compound; space group; case; method; remark; energy of formation [eV per atom]; experiment
NiWP2; P6_3/mmc; -; HSE06; doubtful: it includes the strain energy of another functional's geometry; -0.53; -
PbSnSSe; R3m; -; r2SCAN+rVV10; -; -0.58; -
Sr4SbAsBr2; I-4m2; -; SevenNet-0 (machine-learned potential); -; -1.55; -
Cs3BAs2; C2/c; -; PET-MAD-S 1.6 (machine-learned potential); -; -0.55; -
Nb2FeGa3; P6_3/mmc; -; r2SCAN; doubtful: it includes the strain energy of another functional's geometry; -0.30; -
LaAgInGa; F-43m; -; r2SCAN+rVV10; -; -0.44; -
InGa5S8; P2/m; -; BEEF-vdW; -; -0.55; -
Co2PtNi; I4/mmm; -; r2SCAN; -; -0.11; -
Ti4InSnC2; P-6m2; -; r2SCAN; -; -0.83; -
Cd2Zn2Hg2S3Se3; Cm; -; r2SCAN+rVV10; doubtful: it includes the strain energy of another functional's geometry; -0.61; -
Sc2HfIn; P4/mmm; -; HSE06; doubtful: it includes the strain energy of another functional's geometry; -0.27; -
ZnN2O6; Pa-3; -; SCAN; doubtful: it includes the strain energy of another functional's geometry; -0.58; formation enthalpy -115.12 kcal/mol, or -0.55468 eV/atom (298 K)
Ti4RhAg; P4/mmm; -; optB88-vdW; doubtful: it includes the strain energy of another functional's geometry; -0.35; -
Rh2AgSn4; R-3m; -; HSE06; doubtful: it includes the strain energy of another functional's geometry; -0.40; -
TiWMo2Se4Te4; Cm; -; PET-OMAD-S (machine-learned potential); doubtful: it includes the strain energy of another functional's geometry; -0.49; -
Li3UO4; I4/mmm; -; PBEsol; -; -2.59; -
NiCo2Si2; Pmma; -; PBEsol; -; -0.56; -
RbLi2InCl6; R-3; -; PET-OMAD-S+D3(BJ) (machine-learned potential); -; -1.72; -
PtTa2Se6; C2/m; sheet, 1 layer; HSE06+D3(BJ); doubtful: it includes the strain energy of another functional's geometry; -0.61; -
Li3AgCd2Ge2Se6Te2; P1; -; HSE06; -; -0.69; -
La2RhNiB2N2; P-4m2; -; r2SCAN; -; -1.16; -
HfZr3P3O; Immm; -; r2SCAN; -; -1.61; -
Zr2Hf2S6TeSe; Cm; -; r2SCAN+D3(BJ); -; -1.72; -
Ta16AlGa; C2/m; -; BEEF-vdW; doubtful: it includes the strain energy of another functional's geometry; -0.02; -